K2Os(NO)(NO2)2Cl3 (P21/m); r2SCAN meta-GGA; m*_DOS (electrons): 5.8 mₑ; NC (300 K): 3.5e+20 cm⁻³; gap to the next-higher conduction band: 0.04 eV; hole effective mass mp*: 8.5 mₑ; hole density-of-states effective mass: 11 mₑ; effective density of states in the valence band at 300 K: 9.2e+20 cm⁻³
triclinic Ra2Fe(HP2O7)(P2O7) (P1); r2SCAN+U; m*_DOS (electrons): 32 mₑ; NC (300 K): 4.5e+21 cm⁻³; ΔE to next CB (same spin): 0.02 eV; hole effective mass mp*: 16 mₑ; hole density-of-states effective mass: 14 mₑ; effective density of states in the valence band at 300 K: 1.3e+21 cm⁻³
orthorhombic NaSi3As3 (Pbam); r2SCAN meta-GGA; m*_DOS (electrons): 1.8 mₑ; NC (300 K): 6e+19 cm⁻³; gap to the next-higher conduction band: 0.00 eV; hole effective mass mp*: 1.3 mₑ; hole density-of-states effective mass: 2.4 mₑ; effective density of states in the valence band at 300 K: 9.5e+19 cm⁻³
Lu(OH)3 (R-3); r2SCAN meta-GGA; m*_DOS (electrons): 0.47 mₑ; NC (300 K): 8.1e+18 cm⁻³; gap to the next-higher conduction band: 1.89 eV; hole effective mass mp*: 3.0 mₑ; hole density-of-states effective mass: 14 mₑ; effective density of states in the valence band at 300 K: 1.3e+21 cm⁻³
tetragonal MnZrSnO6 (P42nm); r2SCAN+U; m*_DOS (electrons): 1.2 mₑ; NC (300 K): 3.3e+19 cm⁻³; ΔE to next CB (same spin): 0.07 eV; hole effective mass mp*: 1.9 mₑ; hole density-of-states effective mass: 1.8 mₑ; effective density of states in the valence band at 300 K: 6.2e+19 cm⁻³
monoclinic Zn2Sn3O8 (C2/m); r2SCAN meta-GGA; m*_DOS (electrons): 0.25 mₑ; NC (300 K): 3.1e+18 cm⁻³; gap to the next-higher conduction band: 3.64 eV; hole effective mass mp*: 3.0 mₑ; hole density-of-states effective mass: 6.3 mₑ; effective density of states in the valence band at 300 K: 4e+20 cm⁻³
monoclinic Pb3Cd2O8 (C2/m); r2SCAN meta-GGA; m*_DOS (electrons): 0.19 mₑ; NC (300 K): 2.1e+18 cm⁻³; gap to the next-higher conduction band: 3.33 eV; hole effective mass mp*: 2.2 mₑ; hole density-of-states effective mass: 4.2 mₑ; effective density of states in the valence band at 300 K: 2.2e+20 cm⁻³
rhombohedral Rb3USb3Se8 (R-3m); r2SCAN+rVV10; m*_DOS (electrons): 16 mₑ; NC (300 K): 1.6e+21 cm⁻³; ΔE to next CB (same spin): 0.03 eV; hole effective mass mp*: 3.0 mₑ; hole density-of-states effective mass: 3.6 mₑ; effective density of states in the valence band at 300 K: 1.7e+20 cm⁻³